DFT results

A C atom (in C9H21O3Ti; bonded to H, O and 2 C; one of 3 alike) of the adsorbed product of the step O-H* + Ti(OiPr)4 → O-Ti(OiPr)3* + iPrOH on hydroxylated m-HfO₂(1̄11) surface with terminal OH, bridging OH and H₂O coverages of 2.3, 2.3 and 2.3 nm⁻² (areal coverage of 0.76 per square nanometer) was studied in r²SCAN+rVV10 (remark: the product may have lower forms), where its d(C–H) equals 1.10 Å, its d(C–O) equals 1.42 Å, its bonded C–C distance equals 1.52 Å and its height above the topmost non-hydrogen atom of the adsorbate-free surface equals 1.6 Å.